* MgCd3S4 (P-43m): r2SCAN (remark: without LO-TO splitting) highest phonon wavenumber at q = 0 (without LO–TO splitting) 331 cm⁻¹